Crystal  Space group  Theory  C_abs/V of a small sphere in water (400–700 nm) [μm²/μm³]  C_abs/V of a small sphere in water (700–1350 nm) [μm²/μm³]
La6RuZn5  Immm, orthorhombic  DFT-r2SCAN  17  5.4
Sr5In5Sn  P-6m2  DFT-r2SCAN  19  4.2
Pt6ZnBi  P4/mmm  DFT-r2SCAN  8.2  2.4
Pt3RhTi4  Pm, monoclinic  DFT-r2SCAN  9.8  3.6
Ba2CuPt4Zn3  P-4m2, tetragonal  DFT-r2SCAN  19  5.9
Ag2Pd4Sr  I4/mmm, tetragonal  DFT-r2SCAN  20  7.7
LaMg2Ir2  I4/mmm  DFT-r2SCAN  11  3.7
LaFeNi2  P63/mmc  DFT-r2SCAN  14  5.2
Ba3CaPt  Pm-3m, cubic  DFT-r2SCAN  42  7.8
NiVZn2  P4mm, tetragonal  DFT-r2SCAN  11  4.4
Ag16Ca6N  Im-3m, cubic  DFT-r2SCAN  40  3.9
CoGaNiSc  F-43m, cubic  DFT-r2SCAN  18  5.4
B2Fe4Hf  P4_2/mnm, tetragonal  DFT-r2SCAN  15  4.6
NPdTi2Zr  P4/mmm, tetragonal  DFT-r2SCAN  17  5.2
CaGa9Rh2  P6/mmm, hexagonal  DFT-r2SCAN  9.6  2.5
CoGaPdTi  F-43m, cubic  DFT-r2SCAN  10  5.0
IrPd3Sn4  Pm, monoclinic  DFT-r2SCAN  14  5.0
CuPdTi4  Cmmm, orthorhombic  DFT-r2SCAN  15  3.6
BiCa3P  P2/m, monoclinic  r²SCAN+rVV10  8.5  1.1
B2BaNRh2  I4/mmm, tetragonal  DFT-r2SCAN  16  8.8
Co3FeN4  I-42m, tetragonal  DFT-r2SCAN  14  3.3
Ga2Sr5Zn5  C2/m, monoclinic  DFT-r2SCAN  33  6.1
GaIn3Mg2  Pmm2, orthorhombic  DFT-r2SCAN  7.2  1.4
AuBaSe3  P2_1/m, monoclinic  r²SCAN+rVV10  17  7.3